## amorphous phase of InGaZnO₄ (3 K/ps quench), Ga atom (bonded to 5 O; 3.31 Å from the defect) at an O vacancy holding one H (charge +1; as H on metal; the missing O was bonded to 1 In, 1 Ga and 2 Zn; nearest metals Zn at 1.8 Å, In at 2.2 Å, Zn at 2.3 Å, Zn at 3.0 Å and Ga at 3.1 Å)
DFT-r2SCAN results
remark: such values missed their lab check; a learned potential made the glass
C_Q(⁷¹Ga): 7.6 MHz
electric-field-gradient (EFG) asymmetry η: 0.48

## SiH2(NHtBu)2 adsorbed on bare AlN(10-10), molecularly adsorbed at 0.59 per nm²
ωB97M-V//r2SCAN+rVV10 results
remark: not checked against measurements; partly dissociated, with a bond stretched by over 18%
adsorption energy, negative when adsorption is favourable: -4.70 eV

## dissociative ionization of gaseous Sc(SiH₃)₃ by electron impact to give Sc(SiH₃)₂ + SiH₃⁺ + 2 e⁻
ωB97M-V//ωB97X-D3(BJ) results
remark: not checked against measurements; unsure, as CCSD(T) disagrees
thermodynamic energy threshold E_thr at 0 K: 10.12 eV

## diamond cubic Si (space group Fd-3m), interstitial Hf, charge +2, spin 1, about C3v symmetry, nucleus: Si with 4 Si at 2.35 to 2.52 Å and 1 Hf at 2.78 Å, 2.78 Å from the atom with the most spin, mean of 3 alike
DD-PBE0 on HSE06 geometries results
remark: the ground state is unsure
Voronoi spin population of the atom: 0.079 electrons

## initially clean a-HfO₂ after O → 2 F exchange at 10.0 O sites per nm², reaction O(surface) + F2(g) → 2 F(surface) + 1/2 O2(g), lateral cell area of 1.20 nm²
HSE06//r2SCAN+rVV10 results
remark: not checked against measurements; a rebuilt layer, which a real surface needn't reach; one patch of a glass that a learned potential made; the slab may be too thin
coverage-averaged reaction energy, 0 → this coverage: -4.75 eV

## shorted FeCAP made of (001)-oriented Pca21 Hf₀.₅Zr₀.₅O₂ and Mo(110) electrodes, 8 cation planes thick, ordered alloy, bcc Mo strained to fit the film, abrupt single-domain model, polarization counted from cubic fluorite, with 1 O removed for each outermost cation at its top interface, polarized away from the top interface
PBEsol with a finer k-mesh on r2SCAN+rVV10 geometries results
remark: not checked against measurements; includes any change in the interface's reconstruction
energy relative to the stoichiometric interface (O₂ reference at 0 K, uncorrected): 4.31 eV per O removed

## Co(0001) with adsorbed BH
RPBE//rev-vdW-DF2 results
remark: the same calculation in rev-vdW-DF2 missed its lab check
formation energy relative to BH₃(g) and H₂(g): -0.86 eV

## the aqueous reaction H3PO4 + Si(OH)3(OB(OH)2) → P(O)(OH)2(OB(OH)2) + Si(OH)4, undissociated molecules at 1 mol/L in pure water, no explicit solvent
LC-ωPBE-D3(BJ)/SMD//B3LYP-D4 results
remark: checked against only a few measurements
ΔG of reaction (25 °C): 7.4 kJ mol⁻¹

## methylated a-SiO₂ representing SiOCH, with surface densities of 2.8 nm⁻² for Si-CH₃ and 1.4 nm⁻² for OH, reaction EtSH → SEt* + H* (by S-H scission, opening one of the surface's Si-O bonds; EtSH = ethanethiol), lateral cell area: 1.45 nm²
rev-vdW-DF2//r2SCAN+rVV10 results
remark: not checked against measurements; one patch of a glass that a learned potential made; the slab may have a lower form
reaction energy from the separated reactants to the adsorbed products: -0.15 eV

## gas-phase reaction AuCl(OH2) → AuCl + H2O
r2SCAN-D4//PBE0-D3(BJ) results
remark: this method missed its lab check
BDE at 298 K: 121.8 kJ mol⁻¹

## thermal ALD of Rh on Rh(111) using sequential pulses of Rh(C₂H₄)₂(acac), HI and H₂, doses: 10 Pa for 2 s then 100 Pa for 10 s then 100 Pa for 10 s, with 5 s purges, acac: acetylacetonate
a mean-field microkinetic model on r2SCAN+rVV10//rev-vdW-DF2 (worse than guessing on published processes) results
remark: this model missed its lab check; the model has no sink for the precursor's carbon, so any that stays limits growth; the slab's lower magnetic state isn't used; no growth of Rh; that may be false, as this functional puts deposition too far uphill; not yet steady
net Rh atom uptake per ALD cycle at 100 °C: 0.0085 atoms/nm²

## Cl-loss channel forming Mg(NCO)⁻ in DEA to gaseous MgCl(NCO)
PBE0-D3(BJ)//ωB97X-D3(BJ) results
remark: not checked against measurements
thermodynamic energy threshold E_thr at 0 K: 3.05 eV

## an isolated pair of neutral Be and Zr atoms, lowest electronic state found, relative to the separate atoms
scalar-relativistic Hartree-Fock results
remark: not checked against measurements
two-body interaction energy at 0.35 Å separation: 1000.6 eV
two-body interaction energy at 0.4 Å separation: 713.2 eV
two-body interaction energy at 0.45 Å separation: 518.4 eV
two-body interaction energy at 0.5 Å separation: 385.1 eV
two-body interaction energy at 0.6 Å separation: 226.1 eV
two-body interaction energy at 0.7 Å separation: 141.0 eV

## 4H-CSi, Si-site As complexed with C-site N, 4H polytype, charge +1, spin 1/2, on the hexagonal site of C and the quasi-cubic site of Si, about Cs symmetry, nucleus: N with 3 Si at 1.80 to 1.81 Å, part of the defect, 2.39 Å from the atom with the most spin
DFT-HSE06 results
smallest-magnitude principal value of the ¹⁴N hyperfine tensor: 60.6 MHz
¹⁴N principal hyperfine coupling constant (middle by magnitude): 60.7 MHz
principal ¹⁴N hyperfine coupling constant of largest magnitude: 97.4 MHz
core-polarization contribution to the ¹⁴N isotropic hyperfine coupling constant: -11.5 MHz

## (410)[001] symmetric tilt CSL boundary (Σ = 17) in B1-phase MgO
DFT-PBEsol results
remark: from thin grains and few k-points, so it can be tenths of an eV off
highest filled level measured from the bulk valence band maximum: 0.00 eV
lowest empty level relative to the bottom of the bulk conduction band: -1.09 eV

## TaNCl adsorbed on N-terminated ε-TaN(10-11)
r2SCAN+rVV10//rev-vdW-DF2 results
remark: the same calculation in rev-vdW-DF2 missed its lab check
energy of formation from Ta(s), HCl(g), NH₃(g) and H₂(g): -3.18 eV

## La-doped layered hexagonal GaN (16.7% of cation sites, layers held flat), epitaxially strained to the (0001) plane of the wurtzite phase at +2% biaxial strain, single Ga₄₀La₈N₄₈ SQS
HSE06 on r2SCAN+rVV10 geometries results
remark: this method missed its lab check
calculated energy band gap (counting any defect levels): 2.27 eV

## aqueous conversion of [Ni(C3H4N2)(OH)(H2O)4]⁺ (octahedral, triplet, ligand bound by 1 ring N, protonated at ring N) to [Ni(C3H4N2)(OH)(H2O)3]⁺ (square pyramidal, triplet, ligand bound by 1 ring N, protonated at ring N), balanced by liquid water; ligand, in any protonation state: pyrazole
r2SCAN-D4/SMD//B3LYP-D4 with no outer waters results
remark: not checked against measurements
ΔG° at 25 °C: 20.6 kJ mol⁻¹

## CH₃CCH(ads) on Si-terminated TiSi₂(111), C54 phase
detailed balance with unit sticking on r2SCAN+rVV10//rev-vdW-DF2 results
remark: the same calculation in rev-vdW-DF2 missed its lab check on binding energies
log10 of the desorption rate constant in s⁻¹ at 200 °C: -7.9
log10 of the desorption rate constant in s⁻¹ at 300 °C: -3.5
log10 of the desorption rate constant in s⁻¹ at 400 °C: -0.4

## wurtzite GaN, W in an interstitial position, total spin moment of 0 μB in the +4 charge state and 1 μB in the +3 charge state, with a metastable structure in the +3 charge state
DFT-r2SCAN results
remark: this method missed its lab check
(4+/3+) thermodynamic transition level above the valence band edge: 0.81 eV
(4+/3+) thermodynamic transition level below the conduction band edge: 1.55 eV

## one Ru atom on a perfect, vacancy-free 1T-PtSe₂ ML sheet (freestanding)
HSE06+rVV10 on r2SCAN+rVV10 geometries results
remark: not checked against measurements; may not be converged
permeation barrier across the sheet, referenced to the lowest-energy site: 1.13 eV

## gas-phase dissociative ionization e⁻ + CH3CF=CH2 → CH2=CF + CH3⁺ + 2 e⁻, parent molecule: 2-fluoropropene
CCSD(T)//ωB97X-D3(BJ) results
thermodynamic energy threshold E_thr at 0 K: 14.32 eV

## one Mo atom on free-standing pristine monolayer InSe
rev-vdW-DF2 on r2SCAN+rVV10 geometries results
remark: the same calculation in r2SCAN+rVV10 missed its lab check
maximum binding energy over all sites, relative to the free atom (positive = bound): 3.18 eV

## P at the Σ3 (110) twist grain boundary in bcc Mo, one solute atom per 0.84 nm²
DFT-r2SCAN results
remark: not checked against measurements
segregation energy to the free surface, referenced to a substitutional solute in bulk Mo, without solute migration to another surface site after cleavage (negative favours segregation): -2.02 eV